formula; system; theory; remark; result
Br-passivated Ge(111); "reaction H2(g) + Br* → H* + HBr(g) (exchange with a surface group; the two bonds swap partners) at a surface Ge atom, surface cell area 1.25 nm²"; r2SCAN+rVV10; -; "ΔZPE‡ (transition state minus adsorbed state) -0.08 eV; ΔE_ZPE of the TS with respect to the separated reactants 0.05 eV; change in the reaction energy on including ZPE, for separated reactants going to separated products 0.06 eV"
chlorine-covered silicon (001)-2×1 surface with its in-plane lattice parameter changed by +1.5%; "reaction H2(g) + Cl* → H* + HCl(g) (exchange with a surface group; the two bonds swap partners) at a surface Si atom, surface cell area 2.44 nm²"; r2SCAN+rVV10; -; "ΔZPE‡ (transition state minus adsorbed state) 0.05 eV; ΔE_ZPE of the TS with respect to the separated reactants 0.08 eV; zero-point vibrational contribution to ΔE_ads in the pre-reaction state 0.03 eV; change in the reaction energy on including ZPE, for separated reactants going to separated products 0.08 eV"
clean GaN(000-1)-(2×2) surface with Ga adatoms; "reaction N2H4(g) → N2H3* + H* (dissociative adsorption; N2H3 goes to the Ga adatom and H to the N rest atom) at an adatom and the nearest rest atom (bare Ga and bare N), surface cell area 1.05 nm²"; r2SCAN+rVV10; -; "ΔZPE‡ (transition state minus adsorbed state) -0.15 eV; ΔE_ZPE of the TS with respect to the separated reactants -0.06 eV; zero-point vibrational contribution to ΔE_ads in the pre-reaction state 0.10 eV; ΔZPE of reaction (separated reactants → product) 0.04 eV"
α-cristobalite SiO2(101) with 4.9 single Si-OH groups per nm²; "reaction O-AlMe(OiPr)* + O → O-Al(OiPr)(CH2)* + OH (hydrogen abstraction by a radical; following O-H* + AlMe2(OiPr) → O-AlMe(OiPr)* + CH4; the grafted Al is bonded to one O and one OH of the surface), surface cell area 1.63 nm²"; r2SCAN+rVV10; -; "ΔZPE‡ (transition state minus adsorbed state) -0.08 eV; ΔE_ZPE of the TS with respect to the separated reactants -0.08 eV; zero-point vibrational contribution to ΔE_ads in the pre-reaction state 0.00 eV; change in the reaction energy on including ZPE, for separated reactants going to separated products -0.12 eV"
hydroxylated monoclinic HfO2(-111) with 2.3 terminal and 2.3 bridging OH/nm²; reaction O-H* + HfBr4 → O-HfBr3* + HBr (first ligand exchange), surface cell area 1.31 nm²; r2SCAN+rVV10; other bonds change too; "ΔZPE‡ (transition state minus adsorbed state) -0.07 eV; ΔE_ZPE of the TS with respect to the separated reactants -0.05 eV; change in the reaction energy on including ZPE, for separated reactants going to separated products -0.15 eV"
clean Si(001)-(2×1) with its surface layer replaced by Ge; reaction AsH3(g) → AsH2* + H* (dissociative adsorption) at the two atoms of one dimer (bare Ge and bare Ge), surface cell area 2.36 nm²; r2SCAN+rVV10; -; "ΔZPE‡ (transition state minus adsorbed state) -0.09 eV; ΔE_ZPE of the TS with respect to the separated reactants -0.03 eV; zero-point vibrational contribution to ΔE_ads in the pre-reaction state 0.06 eV; ΔZPE of reaction (separated reactants → product) 0.05 eV"
β-Si3N4(0001) terminated with 6.0 NH2/nm² and 6.0 NH/nm²; etch step (*N)2(*NH)Si(NH2) + HF(g) → (*N)2SiF(NH2)···*NH2 (HF adding across the Si-N back bond (to *NH)), surface unit cell of 1.50 nm²; r2SCAN+rVV10; the saddle covers only part of the step; "zero-point energy correction to the activation barrier, relative to the adsorbed state 0.03 eV; ZPVE correction to the saddle-point energy relative to isolated reactants 0.10 eV"
Si(001)-(2×1) with all other surface sites capped by H; reaction Cl* + H* → HCl(g) (recombinative desorption) at neighbouring atoms of two dimers in one row (Si-Cl and C-H), surface cell area 2.36 nm²; r2SCAN+rVV10; "other bonds change too; the saddle may be that of another motion; the surface rearranged as it relaxed"; ZPVE correction to the activation barrier -0.15 eV
otherwise hydrogen-terminated GaN(0001) surface with one substitutional aluminum atom on the nearest same-sublattice top-layer site not bonded to the reaction site; "reaction NH3(g) + CH3* → NH2* + CH4(g) (exchange with a surface group; the molecule's H atom bonds to the surface group's C atom, and the rest of the molecule stays on the surface) at a surface Ga atom, H adatoms at 0.75 per surface atom, one of them on an adjacent Ga, 1.05 nm² cell"; r2SCAN+rVV10; -; "ΔZPE‡ (transition state minus adsorbed state) -0.17 eV; ΔE_ZPE of the TS with respect to the separated reactants -0.02 eV; zero-point vibrational contribution to ΔE_ads in the pre-reaction state 0.15 eV; change in the reaction energy on including ZPE, for separated reactants going to separated products 0.05 eV"